{"formula": "MgZr4Zn", "sg": "P4/mmm", "xc": "GGA-PBEsol", "mean density of states in a window of roughly ±0.2 eV centred on E_F [states/eV per atom]": 1.035, "Voigt–Reuss–Hill shear modulus [GPa]": 18.46, "Young's modulus E in the Hill approximation [GPa]": 50.44, "elastic stiffness constant C11 [GPa]": 101.8, "elastic stiffness constant C12 [GPa]": 37.24, "elastic stiffness constant C13 [GPa]": 80.88}